Calculated properties

formula; space group; system; functional; Bader charge of Mn in the lowest-energy configuration [e]; local magnetic moment on Mn in the most stable configuration [μB]; relaxation volume in the lowest-energy state [Å^3]; shortest Mn-C distance in the lowest-energy state [Å]; shortest Mn-Nb distance in the lowest-energy state [Å]
niobium carbide NbC; Fm-3m; Mn hopping between interstitial positions; DFT (r2SCAN); 0.60; 1.48; 16.8; 1.92; 2.32